r²SCAN+rVV10 predicts that a surface O atom (bonded to 2 H and Ge; donating an H bond to Br, donating an H bond to O; level with the adsorbate-free surface's top heavy atom) beside reacted HBr (split into Br (with no bond to the surface) and H (on O)) on Ge(100)-(2×1) slab with one OH at the same end of every dimer in a row and one H at the opposite end (coverage 0.78 per nm²) (remark: other products may be lower) has a smallest bond length d(O–H) of 0.99 Å, a longest O–H bond length of 1.02 Å, a d_O-Ge of 1.96 Å, a H···O distance of the donated hydrogen bond of 1.81 Å and a H···Br distance of the donated hydrogen bond of 2.04 Å.
r²SCAN+rVV10 predicts that a surface O atom (bonded to 2 H and Ga; donating an H bond to O; 0.1 Å below the adsorbate-free surface's top heavy atom) beside reacted acetylacetone (enol) (split into C5H7O2 (on Ga) and H (on O)) on hydroxylated β-Ga2O3(010), with 5.8 terminal OH and 5.8 bridging OH per nm² (coverage 0.73 per nm²) (remark: other products may be lower) has a smallest bond length d(O–H) of 0.97 Å, a longest O–H bond length of 1.04 Å, a d_O-Ga of 1.99 Å and a H···O distance of the donated hydrogen bond of 1.47 Å.